Computed values

We ran r²SCAN on SrMgAl<sub>2</sub> (R3m) and found that its mean density of states in a window of roughly ±0.2 eV centred on E<sub>F</sub> is 0.596 states/eV per atom, its avg. Fermi velocity v<sub>F</sub> is 4.887 10⁵ m/s, its free-carrier plasma energy averaged over all directions is 4.088 eV, its ω<sub>p</sub> (basal plane) is 3.989 eV, its directionally averaged resistivity–mean free path product is 16.19 10⁻¹⁶ Ω m² and its basal-plane resistivity scaling figure of merit (ρ<sub>0λ</sub>) is 16.81 10⁻¹⁶ Ω m².

We ran GGA-PBEsol on Na3VH6 (R-3) (on the lattice of Na3CrH6) and found that its mean density of states in a window of roughly ±0.2 eV centred on E<sub>F</sub> is 0.686 states/eV per atom, its spin polarization near E<sub>F</sub> is 100 % and its largest local spin magnetic moment μ<sub>spin</sub> is 1.307 μB.

When Y<sub>3</sub>PdZn<sub>2</sub> (P-3m1) is calculated with HSE, the mean density of states in a window of roughly ±0.2 eV centred on E<sub>F</sub> is 0.466 states/eV per atom.

When BaAgGa<sub>3</sub> (I4mm) is calculated with HSE, the mean density of states in a window of roughly ±0.2 eV centred on E<sub>F</sub> is 0.363 states/eV per atom.

We ran GGA-PBEsol on BaCaPbBi (Pmmm) and found that its mean density of states in a window of roughly ±0.2 eV centred on E<sub>F</sub> is 0.507 states/eV per atom, its avg. Fermi velocity v<sub>F</sub> is 7.488 10⁵ m/s, its G<sub>VRH</sub> is 17.98 GPa, its Young's modulus (Voigt–Reuss–Hill average) is 45.90 GPa, its Voigt-Reuss-Hill Poisson ratio ν<sub>VRH</sub> is 0.277 and its longitudinal wave velocity of the polycrystalline aggregate is 2.799 km/s.

We ran DFT-LDA on PtSi4C4Sn (P3m1) (+0.5% biaxial strain in the (11-20) plane) and found that its mean density of states in a window of roughly ±0.2 eV centred on E<sub>F</sub> is 0.150 states/eV per atom.

When TaAgCo4 (F-43m) (on the lattice of TaRhCo4) is calculated with GGA-PBEsol, the mean density of states in a window of roughly ±0.2 eV centred on E<sub>F</sub> is 1.366 states/eV per atom, the spin polarization near E<sub>F</sub> is -54.89 % and the largest local spin magnetic moment μ<sub>spin</sub> is 0.798 μB.

When V4Rh (C2/m) is calculated with GGA-PBEsol, the mean density of states in a window of roughly ±0.2 eV centred on E<sub>F</sub> is 0.842 states/eV per atom, the G<sub>VRH</sub> is 87.14 GPa, the Young's modulus (Voigt–Reuss–Hill average) is 231.6 GPa, the Voigt-Reuss-Hill Poisson ratio ν<sub>VRH</sub> is 0.329, the longitudinal wave velocity of the polycrystalline aggregate is 6.599 km/s and the speed of sound (shear waves, polycrystal) is 3.330 km/s.